Computed values

We ran revTPSS on AlInN2 (P-4m2) and found that its volume is 12.9 Å³/atom.
When Na12Zn2SeS7 (P3m1, #156) is calculated with PBEsol, the volume is 21.5 Å³/atom.
When NaLiAl2O4 (C2221) is calculated with SevenNet-0 (machine-learned potential), the volume is 11.9 Å³/atom.
We ran r2SCAN on Y2Al3InN6 (C2/m, #12) and found that its volume is 11.1 Å³/atom.